| Crystal | Case | Method | Remark | Thermodynamic threshold (T = 0 K) [eV] |
|---|---|---|---|---|
| dissociative electron capture by gaseous W(OH)3 to form the W(OH)2⁻ anion and neutral OH | - | B2GP-PLYP-D3(BJ)//ωB97X-D3(BJ) | not checked against measurements; a ground state's spin is unsure | 3.85 |
| gas-phase dissociative electron attachment e⁻ + Al(NEt2) → Al⁻ + NEt2 | - | B2GP-PLYP-D3(BJ)//ωB97X-D3(BJ) | not checked against measurements | 3.41 |
| the gas-phase dissociative electron attachment e⁻ + XeF → Xe + F⁻ | - | CCSD(T)//ωB97X-D3(BJ) | not checked against measurements | -3.22 |
| gas-phase dissociative ionization e⁻ + Fe(dmbd)(CO)2 → Fe(CO)2 + dmbd⁺ + 2 e⁻ | dmbd: 2,3-dimethylbutadiene | PBE0-D3(BJ)//ωB97X-D3(BJ) | not checked against measurements; a ground state's spin is unsure | 10.31 |